crystal & space group & system & functional & remark & result \\
\hline
Cl6 Ga1 V2 & C2/m & - & N12 & - & largest local spin magnetic moment μ$_{spin}$ 2.368 Bohr magnetons \\
C2 Ge1 N4 & Pn$\bar{3}$m & - & r2SCAN & - & calculated electronic band gap 5.0 eV \\
Cu2Ge & Pnma & - & SevenNet-l3i5 (machine-learned potential) & doubtful: it relaxed to a cell whose proportions differ from the given one's by over 8% & V/N 14 Å^3/atom \\
Sr3WO6 & C2/m & +1% biaxial strain in the (010) plane & HSE06 & - & calculated electronic band gap 4.4 eV \\
Ag2 Cr1 & Cmcm & - & vdW-DF-cx & not the ground state; doubtful: it includes the strain energy of another functional's geometry & ΔE$_{f}$ 0.5 eV per atom \\
Al3 O2 Y6 & I4/mmm & - & PBEsol & - & elastic constant C$_{33}$ 100.4 GPa; elastic constant C$_{44}$ 16.62 GPa; VRH Poisson's ratio 0.324; longitudinal wave velocity of the polycrystalline aggregate 5.019 km/s; transverse sound velocity v$_{t}$ of the polycrystalline aggregate 2.561 km/s; Debye characteristic temperature from elastic data 301.5 K \\
Cd2 Lu1 O6 Sb1 & C2/m & constrained to the Ca$_{2}$LuSbO$_{6}$ lattice & HSE06 & - & strong-absorption onset (α = 10 μm⁻¹) 4.282 eV; reflectance at 589 nm 11.63 %; refractive index at a wavelength of 589 nm 2.035; extinction coefficient k at 589 nm 0.000; refractive index at a wavelength of 193 nm 2.224; extinction coefficient k at 193 nm 0.510 \\
CuC2N3 & Cmcm & +1% uniaxial strain along [001] & r2SCAN+D3(BJ) & doubtful & hole effective mass m$_{h}$* harmonically averaged over directions 1.071 m_e \\